First-principles data

When a Ga atom (bonded to 4 O; to 5 O without the defect; 2.34 Å from the defect) at an O vacancy holding two H (charge +2; as one H on metal and a hydroxyl; the missing O was bonded to 1 In and 2 Ga; nearest metals Ga at 1.6 Å, In at 2.1 Å, Ga at 2.7 Å, Ga at 3.0 Å and In at 3.2 Å) in amorphous indium gallium oxide with an atomic In:Ga ratio of 1:1 is calculated with r²SCAN (remark: not checked against measurements; a learned potential made the glass; without the cell's charged background, about 0.2 eV higher per unit of positive charge; with the core hole its sign may differ), the ΔE_B(Ga 1s, initial state) with respect to the pristine-film Ga average is 0.13 eV and the initial-state Ga 1s core-level shift (CLS) from the same atom's binding energy in the pristine structure is 0.40 eV.
When Sm-type Li is calculated with HSE06 (remark: not checked against measurements), the ρ₀λ product along a (constant mean free path approximation) is 9.93 ×10⁻¹⁶ Ω m², the resistivity–mean free path product for transport along c, constant-λ approximation is 9.62 ×10⁻¹⁶ Ω m² and the orientation-averaged ρ₀λ figure of merit in the constant-mean-free-path approximation is 9.83 ×10⁻¹⁶ Ω m².
When the Co_i defect in c-Si (in the lowest-energy configuration along its migration path) is calculated with PBEsol (remark: a rival form or path lies close; the same calculation in r2SCAN missed its lab check), the defect relaxation volume for q = 0 is -2.2 Å3.
When monoclinic (P21/c) ZrO2 with Gd on 6.25% of the cation sites and Ta on 6.25% of the cation sites (stress-free, one quasi-random Zr28Gd2Ta2O64 cell) is calculated with r²SCAN+rVV10 (remark: not checked against measurements), the ΔE relative to the polar Pca2_1 phase is -25.8 meV per formula unit.